DFT results

| compound | space group | case | method | remark | result |
|---|---|---|---|---|---|
| fcc Cu | - | - | DFT (PBE) | - | electronic density of states near the Fermi level (within about 0.4 eV) 0.319 states/eV per atom |
| rhombohedral InSbTe₃ | R3m, #160 | Br-on-Te substitution (BrTe) (next to 3 Sb), x_Br = 8.33% | DFT-LDA | - | electronic density of states near the Fermi level (within about 0.4 eV) 0.291 states/eV per atom |
| orthorhombic TaVO₄ | Cmmm, #65 | (010) face, thickness t = 13.5 Å | DFT (PBE) | - | electron work function 4.80 eV |
| trigonal SnSiC₂ | P3m1, #156 | neutral Sn vacancy (VSn) (site 2 of 2), 32-atom supercell | DFT (PBEsol) | doubtful: the moment doesn't fit the electron count, so bands are partly filled on this k-mesh | theoretical maximum gap around the Fermi energy 0.507 eV; theoretical energy of the lowest unoccupied state relative to the highest occupied state 0.000 eV |